Calculated properties

cubic diamond (carbon), oxygen–sulfur complex (O(C)–S(C)), charge +2, atom: S with 3 C at 1.68 Å and 1 O at 2.17 Å, part of the defect; PBEsol ΔSCF on r2SCAN geometries (remark: such values missed their lab check, which had only other elements; one k-point can split like atoms by about 0.3 eV); ΔEB(S 2p) relative to S_C (q = +2) -2.59 eV